Calculated properties

crystal; space group; case; theory; calculated band gap [eV]
rhombohedral ordered InSe₀.₅S₀.₅; R3m; at 4 GPa; PBE+D3(BJ); 0.7
monoclinic AlB₅N₆; Cm; at 8 GPa; DFT-r2SCAN; 5.2